We ran r2SCAN molecular dynamics on a recoiling P atom in GaP (F-43m) (bonded to 4 Ga, 144-atom cell at 0 K, kicked about 3° off [100], 52° from pointing at a bonded neighbour, on a line that passes 1.8 Å from the Ga atom 4.2 Å ahead) (remark: not checked against measurements; from the kinematics of one head-on collision with a free atom) and found that its minimum hydrogen ion kinetic energy to reach the recoil threshold for any stable defect is 102 eV, its minimum helium ion kinetic energy to reach the recoil threshold for any stable defect is 30.8 eV, its minimum boron ion kinetic energy to reach the recoil threshold for any stable defect is 16.3 eV, its minimum fluorine ion kinetic energy to reach the recoil threshold for any stable defect is 13.3 eV, its minimum argon ion kinetic energy to reach the recoil threshold for any stable defect is 12.7 eV and its minimum arsenic ion kinetic energy to reach the recoil threshold for any stable defect is 15.1 eV.
When a lattice O atom given an initial recoil energy in indium gallium zinc oxide (InGaZnO$_{4}$) (layered, Ga/Zn-ordered structure, axes b < a < c, bonded to 2 Ga and 2 Zn, 182-atom cell at 0 K, kicked along [0.73 1 0.09], 38° from pointing at a bonded neighbour, on a line that passes 0.5 Å from the O atom 3.2 Å ahead) is calculated with r2SCAN molecular dynamics (remark: this method missed its lab check in oxides; may be off, as a trajectory didn't conserve energy well; may depend on the k-points and the cell's size; from the kinematics of one head-on collision with a free atom), the minimum hydrogen ion kinetic energy to reach the recoil threshold for any stable defect is 67.3 eV, the minimum helium ion kinetic energy to reach the recoil threshold for any stable defect is 23.4 eV, the minimum boron ion kinetic energy to reach the recoil threshold for any stable defect is 15.6 eV, the minimum fluorine ion kinetic energy to reach the recoil threshold for any stable defect is 15.1 eV, the minimum argon ion kinetic energy to reach the recoil threshold for any stable defect is 18.4 eV and the minimum arsenic ion kinetic energy to reach the recoil threshold for any stable defect is 25.9 eV.
We ran r2SCAN molecular dynamics on a recoiling Si atom in SiO2 (α-quartz structure, bonded to 4 O, 180-atom cell at 0 K, kicked along [-0.06 -0.94 1 0.29], 48° from pointing at a bonded neighbour, on a line that passes 1.2 Å from the O atom 1.1 Å ahead) (remark: this method missed its lab check in oxides; from the kinematics of one head-on collision with a free atom) and found that its minimum hydrogen ion kinetic energy to reach the recoil threshold for any stable defect is 256 eV, its minimum helium ion kinetic energy to reach the recoil threshold for any stable defect is 78.3 eV, its minimum boron ion kinetic energy to reach the recoil threshold for any stable defect is 42.6 eV, its minimum fluorine ion kinetic energy to reach the recoil threshold for any stable defect is 35.5 eV, its minimum argon ion kinetic energy to reach the recoil threshold for any stable defect is 35.3 eV and its minimum arsenic ion kinetic energy to reach the recoil threshold for any stable defect is 43.1 eV.
When a lattice W atom given an initial recoil energy in tungsten selenide (WSe$_{2}$) (2H polytype, bonded to 6 Se, 150-atom cell at 0 K, at r2SCAN+rVV10's lattice, kicked about 3° off [0001], 48° from pointing at a bonded neighbour, on a line that passes 0.2 Å from the Se atom 4.9 Å ahead) is calculated with r2SCAN molecular dynamics (remark: not checked against measurements; from the kinematics of one head-on collision with a free atom), the minimum hydrogen ion kinetic energy to reach the recoil threshold for any stable defect is 756 eV, the minimum helium ion kinetic energy to reach the recoil threshold for any stable defect is 197 eV, the minimum boron ion kinetic energy to reach the recoil threshold for any stable defect is 78.2 eV, the minimum fluorine ion kinetic energy to reach the recoil threshold for any stable defect is 48.3 eV, the minimum argon ion kinetic energy to reach the recoil threshold for any stable defect is 28.0 eV and the minimum arsenic ion kinetic energy to reach the recoil threshold for any stable defect is 19.9 eV.
When a lattice N atom given an initial recoil energy in cubic BN (F$\bar{4}$3m, cubic) (bonded to 4 B, 184-atom cell at 0 K, kicked about 3° off [111], 68° from pointing at a bonded neighbour, on a line that passes 0.2 Å from the B atom 4.7 Å ahead) is calculated with r2SCAN molecular dynamics (remark: not checked against measurements; from the kinematics of one head-on collision with a free atom), the minimum hydrogen ion kinetic energy to reach the recoil threshold for any stable defect is 124 eV, the minimum helium ion kinetic energy to reach the recoil threshold for any stable defect is 45.0 eV, the minimum boron ion kinetic energy to reach the recoil threshold for any stable defect is 31.6 eV, the minimum fluorine ion kinetic energy to reach the recoil threshold for any stable defect is 31.8 eV, the minimum argon ion kinetic energy to reach the recoil threshold for any stable defect is 40.5 eV and the minimum arsenic ion kinetic energy to reach the recoil threshold for any stable defect is 58.6 eV.